- Au6MgLi5 (#10): r2SCAN meta-GGA states at the Fermi level 0.24 per eV per atom
- Co4MgSc (#216): r2SCAN meta-GGA states at the Fermi level 1.03 per eV per atom